Calculated properties

| formula | symmetry | system | theory | remark | result |
|---|---|---|---|---|---|
| Sc6AlN7 | Immm | - | BEEF-vdW | - | theoretical widest gap near the Fermi level 0.238 eV; theoretical gap between filled and empty levels 0.238 eV |
| HfTi5Nb2N8 | I4/mmm | neutral V(Nb), 32 atoms per supercell, pure elements as reference | PET-MAD-S 1.6 (machine-learned potential) | - | defect formation energy 1.58 eV |
| Ru2CoNi | R-3m | (11-20) surface, 6.5 Å film | DFT-r2SCAN | - | density of states within about 0.2 eV of the Fermi level 1.116 states/eV per atom; spin polarisation near the Fermi level -9.18 %; largest spin moment on one atom 2.015 μB |
| SrCuBiSe3 | P21/m | (010) surface plane, 8.2 Å slab | BEEF-vdW | doubtful: it includes the strain energy of another functional's geometry | surface energy 0.46 J/m² |
| Y7RuI12 | R-3 | Sc substituting for Y (6-fold site), 1 in 14 | DFT-r2SCAN | - | substitution energy 0.44 eV |
| rhombohedral barium titanate | R3m | - | DFT-PBEsol | - | elastic constant C11 266.3 GPa; elastic constant C12 78.93 GPa; elastic constant C13 42.34 GPa; elastic constant C33 249.3 GPa; elastic constant C44 44.18 GPa |
| La5Ag4Al | P4/mmm | (110) surface plane, 10.6 Å slab | r²SCAN+SOC | doubtful: it includes the strain energy of another functional's geometry | surface energy 0.83 J/m² |
| BaAg2Al | R-3m | (11-20) surface, 11.4 Å film | DFT-PBEsol | - | density of states within about 0.2 eV of the Fermi level 0.776 states/eV per atom |
| Li2Nb2Se3S | P3m1 | (11-20) surface plane, 5.2 Å slab | DFT-PBEsol | doubtful: the cell isn't fully relaxed | theoretical band gap 0.00 eV |
| Hf4SnS10 | C2/m | sheet, 1 layer | HSE06+D3 | - | ionization potential 7.12 eV |
| Mg5Ag2Zn | Pbam | Ga(Zn), sublattice concentration 1/4 | DFT-r2SCAN | - | lattice constant a 5.871 Å; lattice constant b 11.18 Å; lattice constant c 4.611 Å; mean distance from the doped site to its 8 nearest neighbours 2.829 Å; change in volume per atom 0.343 % |
| MoSiC2 | P-4m2 | neutral Si(Mo), periodic cell with 32 atoms | DFT-r2SCAN | - | density of states within about 0.4 eV of the Fermi level 0.595 states/eV per atom |